CCSD(T)//PBE0-D3(BJ) run on gas-phase reaction [ZnH(NEt2)]2 → 2 ZnH(NEt2) (remark: not checked against measurements) finished: dissociation enthalpy (T = 298 K) = 153.5 kJ mol⁻¹
r2SCAN+rVV10 run on single Au atom adsorbed on a free-standing 1H-MoS2 monolayer containing one substitutional Nb at one Mo site (remark: not checked against measurements) finished: out-of-plane migration barrier through the layer from the landing site = 6.16 eV
RPBE//rev-vdW-DF2 run on reaction of adsorbed NH3 with adsorbed I to form adsorbed NH2 and adsorbed HI on the Al-terminated (110) facet of Al3Ta (remark: not checked against measurements) finished: ΔE of reaction with adsorbates at infinite separation = 1.18 eV
r2SCAN + Landauer transport run on Sn solute at the bcc Mo Σ13 (510)[001] STGB, on Mo sites, solute coverage 3.95 atoms/nm² (remark: this method missed its lab check on pure metals' clean boundaries; may not be converged) finished: added area-specific resistance vs. the undoped boundary = 0.394 fΩ m², area-normalized resistance = 0.982 fΩ m², average reflection probability R = 54.8 %, areal Landauer conductance = 0.5582 ×10¹⁵ S/m²
r2SCAN+rVV10 run on amorphous SiO2 with 4.1 Si-CH3 per nm², surface O atom (bonded to Si, and to Si of the adsorbate; 2.3 Å below the adsorbate-free surface's top heavy atom) beside reacted SiCl4 (split into Cl3Si (on O) and Cl (on Si)), coverage 0.69 per nm² (remark: one small patch, and a learned potential made the glass; other products may be lower) finished: oxygen–silicon bond length = 1.63 Å, O–Si(ads) bond length = 1.60 Å
r2SCAN molecular dynamics run on aluminum nitride (AlN) (P63mc), PKA on the Al sublattice, wurtzite structure, bonded to 4 N, 192-atom cell at 0 K, kicked along [0.78 0.11 -0.89 -1], 52° from pointing at a bonded neighbour, on a line that passes 1.0 Å from the Al atom 4.2 Å ahead, one trajectory after a recoil of 42.8 eV finished: excess potential energy over the defect-free crystal at t = 3.22 fs = 2.87 eV, excess potential energy over the defect-free crystal at t = 5.17 fs = 5.79 eV, excess potential energy over the defect-free crystal at t = 7.2 fs = 8.09 eV, excess potential energy over the defect-free crystal at t = 10.77 fs = 11.37 eV, excess potential energy over the defect-free crystal at t = 16.22 fs = 14.14 eV, excess potential energy over the defect-free crystal at t = 24.41 fs = 24.38 eV
HSE06 ΔSCF on r2SCAN+rVV10 geometries run on hydroxylated anatase TiO2(001), with 4.7 terminal OH per nm², O atom (in C2F3O2; bonded to C; accepting an H bond from O) of the adsorbed product of the step OH* + CF3COOH → O2CCF3* + H2O, coverage 0.78 per nm² (remark: not checked against measurements; the real surface's full reconstruction is left out; the product may have lower forms) finished: O 1s binding energy shift relative to O bonded to C in gas-phase CF3COOH = -1.86 eV
DFT (r2SCAN) run on amorphous In2O3, In atom (with a share of the trapped electrons; neighbours O at 2.18, 2.19, 2.20 and 2.23 Å; nearest metal In at 2.86 Å; 1.82 Å from the defect) at an O vacancy (charge 0; the missing O was bonded to 3 In; nearest metals In at 1.8 Å, In at 1.8 Å, In at 2.5 Å, In at 3.4 Å and In at 3.7 Å) (remark: a learned potential made the glass) finished: defect-induced increase in the s-electron population of the atom's sphere = 0.08
optB88-vdW on rev-vdW-DF2 geometries run on pristine m-HfO2(001), ordered monolayer of the phosphonic acid C11H25O3P (R-PO(OH)2 → RPO3H* + H*, R = undecyl, H* on a surface anion), 2.53 molecules per square nanometre, with 2 in the computational cell (remark: not checked against measurements; protons moved, so the layer isn't quite the equation's product; includes a rearrangement of the surface) finished: energy of reaction per attached molecule starting from the unfunctionalised substrate and the gas (negative if downhill) = -4.97 eV
r2SCAN+rVV10 run on clean Cu(111), tetrakis(dimethylamido)hafnium adsorbed on a full inhibitor layer of iodoethane (bound by EtI → C2H5* + I*; 2.7 per nm²), less one molecule per cell,, 1.48 nm² supercell finished: shortest hydrogen–copper distance, from the molecule to the surface = 2.56 Å, vertical position of the precursor's Hf atom relative to the topmost non-hydrogen atom of the unperturbed layer, positive above = 2.5 Å, net Bader charge of the adsorbed molecule = 0.00 e
DFT (r2SCAN) run on amorphous mixed oxide of indium, gallium and zinc in the atomic proportions 1:3:2, O atom (bonded to 1 In, 1 Ga and 1 Zn; 2.58 Å from the defect) at an O vacancy holding two H (charge 0; as two H on metals; the missing O was bonded to 1 Ga and 3 Zn; nearest metals Ga at 1.8 Å, Zn at 2.0 Å, Zn at 2.2 Å, Zn at 2.2 Å and Ga at 3.0 Å) (remark: not checked against measurements; a learned potential made the glass; with the core hole its sign may differ) finished: O 1s binding energy shift in the initial-state approximation, relative to the O mean in the pristine film = -0.06 eV, change in the atom's initial-state O 1s binding energy on introducing the defect = 0.58 eV
a collision-limit estimate on PBE0-D3(BJ) run on gas-phase reaction AlF3(NMe3) → AlF3 + NMe3 (remark: not checked against measurements) finished: log10 k_∞ (s⁻¹), upper bound, 200 °C = -2.2, log10 k_∞ (s⁻¹), upper bound, 300 °C = 1.3, log10 k_∞ (s⁻¹), upper bound, 400 °C = 3.8
binary-encounter-Bethe (BEB) theory on Hartree-Fock orbitals with an ωB97M-V threshold run on gaseous Au(PH3), name: (phosphine)gold (remark: not checked against measurements; Hartree-Fock's electronic state may differ from DFT's) finished: electron-impact TICS at 50 eV = 10.6 Å², electron-impact TICS at 70 eV = 10.8 Å², electron-impact TICS at 100 eV = 10.4 Å², electron-impact TICS at 200 eV = 8.19 Å², electron-impact TICS at 500 eV = 4.82 Å², electron-impact TICS at 1000 eV = 2.93 Å²
B2GP-PLYP-D3(BJ)//ωB97X-D3(BJ) run on the gas-phase dissociative electron attachment e⁻ + Ti(NH2)3(NMe2) → Ti(NH2)2(NMe2)⁻ + NH2 (remark: not checked against measurements; a ground state's spin is unsure) finished: minimum energy thermochemically required for the reaction at 0 K = 4.01 eV
hybrid DFT (HSE06) run on an O vacancy with added H near the interface of amorphous HfO2 on amorphous InGa3Zn2O8, 0.1 Å into the amorphous HfO2 from interface 2 (remark: one site in one model; the defect moves or rebonds away from this site; a lower structure may be missing; the passivant doesn't stay bonded at the defect; a nearby site is lower; a lower state of another sort isn't counted; not checked against measurements) finished: energy released on binding a free H atom, with the Fermi level at the valence-band maximum of amorphous InGa3Zn2O8 = 4.57 eV, energy required to remove the H atom to a free atom, with the Fermi level at midgap of amorphous InGa3Zn2O8 = 3.14 eV, binding energy of H relative to a free H atom (positive if bound), Fermi level at the CBM of amorphous InGa3Zn2O8 = 1.71 eV
r2SCAN+rVV10 run on phosphosilicate glass (PSG) with P:Si = 1:8 (Si32P4O74 model), one CH4 molecule, at the bottleneck of one simulation cell, within a ring of 9 Si, 1 P and 10 O, centered 2.23 Å from the nearest atom of the unperturbed glass, shortest contact H···O 2.01 Å (remark: the glass is a bond-switching model) finished: length of the activated jump = 6.5 Å, maximum net displacement of a glass atom in the jump over the barrier = 0.3 Å, energy barrier for that single jump from its higher-energy side at coarser settings = 1.04 eV, ΔE‡ for that one hop from the deeper to the shallower site (coarser settings) = 1.29 eV
DFT (r2SCAN) run on Ca2Pd2Ga intermetallic (C2/c), r²SCAN geometry, b < c < a setting finished: v_F (Fermi-surface average) = 5.97 ×10⁵ m/s
DFT (PBEsol) run on Pt (Fm-3m), atomic sulfur adsorbed on the (111) surface, unreconstructed, with the A step (close-packed, with a square microfacet), on the vicinal (557) surface with terraces 13.6 Å wide, one S per 8.3 Å of step, with S at the step, in an fcc hollow, bonded to 2 Pt of the step's foot and 1 Pt of the terrace (remark: not checked against measurements; on a coarse k-mesh; may be a saddle) finished: relative energy (lowest-energy step site set to zero) = 0.44 eV
DFT-LDA run on wurtzite AlN with B on 4.17% of the cation sites, stress-free, one quasi-random Al46B2N48 cell (remark: the same calculation in r2SCAN+rVV10 missed its lab check) finished: electronic dielectric constant in the basal plane = 4.49, ion-clamped dielectric constant parallel to c = 4.70
ωB97M-V/C-PCM//B3LYP-D4 run on process HF + Si(OH)3(SiH2OH) → SiH2F(OH) + SiH(OH)3 in the aqueous phase, pure water as a continuum only, non-dissociated solutes at 1 mol/L (remark: checked against only a few measurements) finished: G(products) − G(reactants) at 25 °C = -169.9 kJ mol⁻¹
DFT (r2SCAN) run on reduced-density amorphous InGaZnO4 (ρ = 5.24 g cm⁻³), O atom (of a hydroxyl; neighbours Zn at 1.95 Å (which has 4 O), Zn at 2.07 Å (4 O), In at 2.35 Å (6 O); H at 0.969 Å; 0.97 Å from the defect) at interstitial H (charge +1; as a hydroxyl; nearest metals Zn at 2.4 Å, Zn at 2.5 Å, In at 2.7 Å, Ga at 3.5 Å and In at 3.6 Å) (remark: not checked against measurements; a learned potential made the glass; without the cell's charged background, about 0.2 eV higher per unit of positive charge; with the core hole its sign may differ) finished: O 1s binding energy shift in the initial-state approximation, relative to the O mean in the pristine film = 1.33 eV, change in the atom's initial-state O 1s binding energy on introducing the defect = 1.92 eV
r2SCAN+rVV10 run on amorphous Al2O3 surface with an OH density of 7.2 nm⁻², full inhibitor layer of hexafluoroacetylacetone (enol) (bound by Hhfac + OH* → C5HO2F6* + H2O), 1.11 nm² surface unit cell, packing density 2.7 molecules/nm² (remark: one patch of a glass that a learned potential made; the slab has a lower form) finished: largest gap diameter with the least tightly bound molecule missing = 2.9 Å, surface coverage θ from the molecules' van der Waals radii = 0.95, largest opening diameter = 1.4 Å, average adsorbate height above the surface (to the top atom of each molecule) = 3.5 Å
r2SCAN+rVV10 run on RhAl(110)/FE-HfO2(001) (Pca2_1)/RhAl(110) junction at zero bias (short circuit), 8 cation planes thick, CsCl-type RhAl strained to fit the film, abrupt single-domain model, polarization counted from cubic fluorite, at the interface that the polarization points toward (remark: not checked against measurements) finished: surface density of contacts between the film's O and the electrode's Al = 3.8 per nm², minimum d(O–Al) across the interface (film O, electrode Al) = 1.83 Å, average O(film)–Al(electrode) bond length = 1.92 Å, surface density of contacts between the film's O and the electrode's Rh = 2.5 per nm², minimum d(O–Rh) across the interface (film O, electrode Rh) = 2.15 Å, average O(film)–Rh(electrode) bond length = 2.20 Å
B2GP-PLYP-D3(BJ)//ωB97X-D3(BJ) run on the gas-phase ion-pair formation e⁻ + AlMe(SH) → AlMe⁺ + SH⁻ + e⁻ (remark: not checked against measurements) finished: minimum energy thermochemically required for the reaction at 0 K = 8.07 eV